Calculated properties

Q: What does r2SCAN meta-GGA give for quartz-type BAsO4 (remark: without LO-TO splitting)?
A: The ω_max(Γ) is 1115 cm^-1.

Q: What does r2SCAN meta-GGA give for melilite-type ZnCa2Si2O7 (remark: without LO-TO splitting)?
A: The ω_max(Γ) is 1025 cm^-1.

Q: What does r2SCAN meta-GGA give for fergusonite NbErO4 (remark: without LO-TO splitting)?
A: The ω_max(Γ) is 814 cm^-1.

Q: What does HSE06 hybrid DFT give for layered hexagonal MoMgN2 (remark: without LO-TO splitting)?
A: The ω_max(Γ) is 821 cm^-1.